Ti vacancy diffusion in Ti [P6₃/mmc] (self-diffusion) was studied in r2SCAN (remark: not checked against measurements), where its activation energy for migration in three dimensions equals 0.50 eV. Within ωB97X-D3(BJ), gaseous Y(NH2)3⁺ (doublet, cation of: triamidoyttrium) is found to have a ZPE correction of 1.986 eV. A Si dangling bond (backed by two Si and one Ge, a model of the Pb1 centre) near the interface of SiO2 on Si0.75Ge0.25(001) strained to Si (1.0 Å into the Si0.75Ge0.25 from interface 1, total charge 0, reaction: Si• + HCl → Si-Cl + H) was studied in r2SCAN (remark: one path at one site in one model; a route with other bond changes is lower; not checked against measurements), where its energy at the top of the minimum-energy path relative to the unreacted neutral dangling bond and isolated HCl equals 1.59 eV. LaRu₂Al₂B [P4/mmm] (geometry optimized at the r²SCAN level) was studied in r2SCAN with spin–orbit coupling, where its a-axis ρ₀λ figure of merit in the constant-mean-free-path approximation equals 27.8 ×10⁻¹⁶ Ω m², its c-axis ρ₀λ figure of merit in the constant-mean-free-path approximation equals 19.6 ×10⁻¹⁶ Ω m² and its ρ·λ (constant-MFP model, with ρ taken as 3/Tr σ) equals 24.4 ×10⁻¹⁶ Ω m². Within LAK ΔSCF on r2SCAN geometries, an O atom (of a hydroxyl; neighbours Ga at 1.90 Å (which has 4 O), Zn at 2.00 Å (4 O); H at 0.975 Å; 0.97 Å from the defect) at an O vacancy holding two H (charge +2; as one H on metal and a hydroxyl; the missing O was bonded to 2 Ga and 1 Zn; nearest metals Ga at 1.9 Å, Ga at 2.0 Å, Zn at 2.9 Å, Ga at 3.3 Å and Ga at 3.3 Å) in non-crystalline In–Ga–Zn oxide with [In]:[Ga]:[Zn] = 1:3:2 (remark: a learned potential made the glass; without the cell's charged background, about 0.2 eV higher per unit of positive charge) is found to have an O 1s core-level binding energy shift relative to the O average in the defect-free film of 2.03 eV. the gas-phase dissociative electron attachment e⁻ + CoBr3 → CoBr2 + Br⁻ was studied in B2GP-PLYP-D3(BJ)//ωB97X-D3(BJ) (remark: not checked against measurements), where its thermodynamic energy threshold E_thr at 0 K equals -1.93 eV. A Zn atom (bonded to 4 O at 1.89 to 2.46 Å) in amorphous Ga-Zn oxide (Ga:Zn = 1:1) (defect-free, quenched sample 1) was studied in HSE06 on r2SCAN geometries (remark: such values missed their lab check; a learned potential made the glass), where its ⁶⁷Zn quadrupolar coupling constant C_Q equals 43.9 MHz. Within r2SCAN ΔSCF on r2SCAN+rVV10 geometries, an N atom (in C4H11HfN2; bonded to 2 C and Hf, and to Hf of the surface; N-C 1.46 to 1.48 Å, N-Hf 2.15 Å, N-surface Hf 2.27 Å) of the adsorbed product of the step O-Hf(NMe2)3* → O-Hf(NMe2)(NMeCH2)* + HNMe2 (earlier: Hf(NMe2)4 binds at O-H and loses NMe2 as HNMe2) on HfO₂(-111) (monoclinic, hydroxylated, 2.3 terminal OH nm⁻² + 2.3 bridging OH nm⁻²) (0.76 nm⁻² coverage) (remark: not checked against measurements; the product may have lower forms) is found to have a ΔE_B(N 1s) vs. N bonded to 2 C and 1 Hf in Hf(NMe2)4(g) of -0.13 eV, a N 1s BE shift due to initial-state effects, relative to N with bonds to 2 C and Hf in Hf(NMe2)4 vapor of 1.05 eV and a ΔBE_final-state(N 1s) vs. N bonded to 2 C and Hf in Hf(NMe2)4(g) of -1.18 eV. Si₃Ge (P-4m2) at a substitutional N doping level of 1.5×10²¹/cm³ (4.17% of Si positions) (ordered alloy, periodic array of neutral dopants, site beside 4 Si, at the undoped r2SCAN lattice, site symmetry m, no spin-orbit coupling) was studied in TASK on r2SCAN geometries (remark: not checked against measurements; another form is close in energy, and other methods may prefer it), where its magnetic moment per dopant atom equals 1 μB, its atom-resolved magnetic moment M(N) equals 0.06 μB and its magnetic moment on the atoms neighboring N equals 0.29 μB. the first transition state in the aqueous cleavage of the Si-H bond of Si(OSiH3)3-H (a cluster model of silicon's native oxide) by HF with acetic acid (3 further explicit waters, etchant at 1 mol/L, its parts already together, associative path; at this point: Si-F forms) was studied in ωB97M-V/SMD//B3LYP-D4, where its Wiberg bond index of the Si–H bond to the leaving group equals 0.85, its IAO charge on the central Si atom equals 1.65 e, its IAO-derived partial atomic charge on the H being displaced equals -0.19 e and its Wiberg bond order of the Si–F bond being formed equals 0.18. (1,3-cyclohexadiene)(p-cymene)ruthenium adsorbed on a full inhibitor layer of (dimethylamino)trimethylsilane (bound by SiMe3(NMe2) + H* → SiC3H9* + C2H7N; 0.7 per nm²) on methyl-functionalized amorphous SiO₂ (model of SiOCH) with 2.8 Si-CH₃/nm² and 1.4 OH/nm² (simulation cell cross-section 1.45 nm²) was studied in transition-state theory on r2SCAN+rVV10 (remark: not checked against measurements; one patch of a glass that a learned potential made; the slab may have a lower form; with estimated vibrations), where its E_a(molecular desorption, 250 °C) in the Arrhenius rate law equals 0.70 eV, its log10(ν_des / s⁻¹) for desorption of the intact molecule at 250 °C equals 18.9, its log10(k_des/s⁻¹) for molecular desorption at 150 °C equals 10.6 and its log10(k_des/s⁻¹) for molecular desorption at 250 °C equals 12.2. tetragonal (P42/nmc) HfO₂ doped with Sc on 6.25% of the cation sites, with compensating vacancies on 1.56% and uncompensated vacancies on 3.12% of the O sites (zero external stress, random alloy modelled by one Hf₃₀Sc₂O₆₁ SQS) was studied in HSE06 on r2SCAN+rVV10 geometries (remark: not checked against measurements; the tetragonal cell is distorted, and is tetragonal only on average), where its offset of the highest occupied level from that of the polar Pca2_1 phase, aligned at the anions equals 0.52 eV and its CBM relative to the polar Pca21 phase's CBM, anion-aligned equals 0.46 eV. the reaction MoH(Cp)* → MoH* + (Cp)* on Si-terminated tetragonal MoSi2(112) was studied in optB88-vdW//rev-vdW-DF2 (remark: this method puts whole depositions too far uphill; the surface itself rearranges), where its energy change of the surface reaction, each species adsorbed on its own equals 1.44 eV. Within HSE06, the Cl dopant at the O site of amorphous In-Ga-O with cation ratio In:Ga = 1:5 (at an O site with original Ga–O bond lengths of 1.83, 1.95 and 1.95 Å) (remark: a learned potential made the glass; not checked against measurements; one site in one model) is found to have an energy change on filling the oxygen vacancy from ½Cl₂ (charge 0 before and +1 after, Fermi level at the conduction band edge, negative if favourable) of -2.13 eV and an energy change on filling the oxygen vacancy from ½Cl₂ (charge +2 before and +1 after, Fermi level at the conduction band edge, negative if favourable) of -2.12 eV. Within ωB97M-V//ωB97X-D3(BJ), the gas-phase dissociation Nb(NtBu)Cl2⁻ → NbCl2⁻ + NtBu (remark: not checked against measurements; far from the other functionals; a ground state's spin is unsure) is found to have a dissociation energy (T = 0 K) of 5.49 eV. Substitutional Fe on the Al site (Fe_{Al}) in corundum (Al₂O₃) (isotropic average, defect density 1e20 cm-3, +2 charge state, 3 unpaired spins, electron-phonon scattering not included) was studied in PBEsol (partly with r2SCAN force constants) + T-matrix and Boltzmann transport (remark: the same calculation in r2SCAN missed its lab check on dopants that give free carriers; the defect's scattering is probably a little low; leaves out scattering by the defect's spin or reorientation), where its suppression of the phonon thermal conductivity at 300 K equals 15 % and its additional thermal resistivity at 300 K equals 4.7 m K/kW.